We ran r2SCAN on HSE06 geometries on Pd on Hf's site in monoclinic HfO2 (P21/c) (charge -3, spin 1/2, about C1 symmetry, nucleus: Hf with 7 O at 2.05 to 2.32 Å, 2.91 Å from the atom with the most spin) (remark: hardly checked against measurements for such a metal; the isotropic part lacks core polarization) and found that its isotropic hyperfine coupling constant of ¹⁷⁷Hf is -4.53 MHz and its dipolar ¹⁷⁷Hf hyperfine coupling constant T (A∥ = a$_{iso}$ + 2T) is 0.26 MHz.